crystal & case & theory & remark & Cl 2p3/2 XPS chemical shift referenced to Cl bonded to Mo in the free MoOCl$_4$ molecule after addition of the adsorbate-free surface's work function [eV] \\
\hline
pristine RuAl(110) & Cl atom (bonded to Mo, and to Ru of the surface) of intact adsorbed MoOCl4, coverage 1.00 × 10¹⁴ cm⁻² & PBEsol ΔSCF on r²SCAN+rVV10 geometries & not checked against measurements; at best metastable, as a reacted form is lower & -2.56 \\